Simulation summary

clean W(110), reaction SiH2(NEt2)2 → SiH(NEt2)2* + H* (SiH2(NEt2)2 = bis(diethylamino)silane) at a full inhibitor layer of aniline (bound by aniline → C6H6N* + ½ H2; 2.7 per nm²), less one molecule per cell,, surface cell area 1.48 nm² / r2SCAN+rVV10 (remark: an unconfirmed saddle) / reacting Si-H distance at the transition state: 2.10 Å / reacting Si-W distance at the transition state: 2.51 Å / reacting H-W distance at the transition state: 1.78 Å